Simulation summary

[DFT-PBEsol] Mg3Cu3Ge (R-3m, rhombohedral): wavenumber of the lowest-lying optical phonon at the Brillouin zone centre (negative if imaginary) = -48.29 cm^-1
[DFT-PBEsol] La2PtCuC (P4/mmm, tetragonal): wavenumber of the lowest-lying optical phonon at the Brillouin zone centre (negative if imaginary) = 24.02 cm^-1
[DFT-PBEsol] In2Ga3NAs4 (R3m, rhombohedral), +3% biaxial strain in the (0001) plane, other dimensions held: wavenumber of the lowest-lying optical phonon at the Brillouin zone centre (negative if imaginary) = 35.96 cm^-1
[DFT-r2SCAN] LiLa2CuO2S2 (P-4m2, tetragonal), +1.6% biaxial strain in the (100) plane: wavenumber of the lowest-lying optical phonon at the Brillouin zone centre (negative if imaginary) = 60.17 cm^-1, average high-frequency dielectric constant = 5.723, directionally averaged long-wavelength refractive index = 2.392
[HSE12s] L21 TaNi2Ga: wavenumber of the lowest-lying optical phonon at the Brillouin zone centre (negative if imaginary) = 156.9 cm^-1
[DFT-HSE06] CaMg2Au2 (I4/mmm, tetragonal): wavenumber of the lowest-lying optical phonon at the Brillouin zone centre (negative if imaginary) = 64.80 cm^-1
[MACE-MPA-0 (machine-learned potential)] elemental silicon-III, +3% uniaxial strain along [001]: wavenumber of the lowest-lying optical phonon at the Brillouin zone centre (negative if imaginary) = 117.6 cm^-1
[DFT-PBEsol] InAl3P3As (Pmm2), at 3 GPa: wavenumber of the lowest-lying optical phonon at the Brillouin zone centre (negative if imaginary) = 67.36 cm^-1, average high-frequency dielectric constant = 9.070, directionally averaged long-wavelength refractive index = 3.012
[BEEF-vdW] Y3RuZn2 (P4/mmm, tetragonal): wavenumber of the lowest-lying optical phonon at the Brillouin zone centre (negative if imaginary) = 71.84 cm^-1
[DFT-HSE06] SrPtGa3 (I4mm, tetragonal), at 5 GPa: wavenumber of the lowest-lying optical phonon at the Brillouin zone centre (negative if imaginary) = 79.20 cm^-1
[DFT-r2SCAN] ordered Sn0.4375Ge0.5625 (P3m1, trigonal): wavenumber of the lowest-lying optical phonon at the Brillouin zone centre (negative if imaginary) = 23.93 cm^-1
[MACE-MPA-0 (machine-learned potential)] NbIrPb (F-43m): wavenumber of the lowest-lying optical phonon at the Brillouin zone centre (negative if imaginary) = 137.3 cm^-1